Calculations on SrCoOSe in P63mc with r²SCAN shifted to the HSE06 gap yield an ordinary refractive index at 589 nm of 2.31 and an index of refraction along c at a wavelength of 589 nm of 2.12.
Calculations on CsCa(NO2)3 in R3 with r²SCAN shifted to the HSE06 gap yield an ordinary refractive index at 589 nm of 1.64 and an index of refraction along c at a wavelength of 589 nm of 1.66.
Calculations on Cs2RbCdH5 in I4/mcm with r²SCAN shifted to the HSE06 gap yield an ordinary refractive index at 589 nm of 1.78 and an index of refraction along c at a wavelength of 589 nm of 1.80.
Calculations on Rb2Fe2Br7 in P1 with r²SCAN+U+rVV10 shifted to the HSE06 gap yield a refractive index at 589 nm for light polarized at 56° to b of 1.93, a refractive index at 589 nm for light polarized at 35° to b of 1.95 and an index of refraction at 40° to the a-axis for a wavelength of 589 nm of 2.10.
Calculations on AgCrHfS4 in Cm with r²SCAN shifted to the HSE06 gap yield an index of refraction at 5° to the a-axis for a wavelength of 589 nm of 3.22, a n(589 nm) nearly ⊥ ab of 3.58 and a RI at 589 nm (along b) of 3.64.
Calculations on C16H14O2S in P-1 with r²SCAN+rVV10 shifted to the HSE06 gap yield a RI at 589 nm (along b) of 1.60, an index of refraction at 35° to the a-axis for a wavelength of 589 nm of 2.00 and a refractive index at 28° from [001] at a wavelength of 589 nm of 3.11.
With r²SCAN shifted to the HSE06 gap, we obtain for SrPt(BO3)2 in R-3 an ordinary refractive index at 589 nm of 2.10 and an index of refraction along c at a wavelength of 589 nm of 1.88.
Calculations on Cs2PaBr5Cl in I4mm with r²SCAN+rVV10 shifted to the HSE06 gap yield an ordinary refractive index at 589 nm of 1.77 and an index of refraction along c at a wavelength of 589 nm of 1.76.
Calculations on Rb3BP2 in C2/c with r²SCAN+rVV10 shifted to the HSE06 gap yield a refractive index at 51° from [001] at a wavelength of 589 nm of 2.02, a RI at 589 nm (along b) of 2.02 and an index of refraction at 30° to the a-axis for a wavelength of 589 nm of 2.91.
With r²SCAN shifted to the HSE06 gap, we obtain for TbAsO4 in I41/amd an ordinary refractive index at 589 nm of 1.78 and an index of refraction along c at a wavelength of 589 nm of 1.87.
With r²SCAN+rVV10 shifted to the HSE06 gap, we obtain for Pb2SeI2 in R-3m an ordinary refractive index at 589 nm of 3.44 and an index of refraction along c at a wavelength of 589 nm of 3.33.
Calculations on K2AgNpCl8 in P2/m with r²SCAN+rVV10 shifted to the HSE06 gap yield a RI at 589 nm (along b) of 1.22, an index of refraction at 31° to the a-axis for a wavelength of 589 nm of 1.80 and a refractive index at 35° from [001] at a wavelength of 589 nm of 1.99.